Simulation summary

α-quartz SiO2(0001) with 9.7 geminal silanol groups per nm², after substitution of Cl for OH at 9.7 per nm², recoil ejection of SiCl3 from the surface, 1.44 nm² cell, 0 K, one simulation of a 15.58 eV kick along the outward normal to the whole SiCl3 unit, which is anchored by 1 Si-O bond and whose Si sits 1.94 Å below the top atom by r2SCAN molecular dynamics → outward z-displacement of SiCl3 at time 218.84 fs 3.51 Å, outward z-displacement of SiCl3 at time 269.05 fs 4.01 Å, outward z-displacement of SiCl3 at time 317.05 fs 4.51 Å, outward z-displacement of SiCl3 at time 364.71 fs 5.02 Å, outward z-displacement of SiCl3 at time 409.71 fs 5.51 Å